compound	system	method	remark	result
bare Ru(0001)	surface Ru atom (bonded to 9 Ru, and to S of the adsorbate; level with the adsorbate-free surface's top heavy atom; one of 3 alike) beside reacted COS (split into CO (on Ru) and S (on Ru)), coverage 0.99 per nm²	RPBE ΔSCF on r2SCAN+rVV10 geometries	its lab check passed, but had no case like this; other products may be lower	binding energy of the Ru 3d5/2 photoemission line (zero at the Fermi level, calibrated using one measured line) 279.75 eV; Ru 3d5/2 chemical shift referenced to the substrate's own Ru 3d5/2 line -0.25 eV
bare RuAl(110)	surface Ru atom (bonded to H, 6 Al and 4 Ru, and to C of the adsorbate; 0.1 Å above the adsorbate-free surface's top heavy atom; one of 3 alike) beside reacted (benzene)(1,3-cyclohexadiene)ruthenium (split into C12H13Ru (on Al and Ru) and H (on Ru)), coverage 1.00 per nm²	RPBE ΔSCF on r2SCAN+rVV10 geometries	its lab check passed, but had no case like this; its calibration, in a metal, may not carry over; other products may be lower	binding energy of the Ru 3d5/2 photoemission line (zero at the Fermi level, calibrated using one measured line) 279.08 eV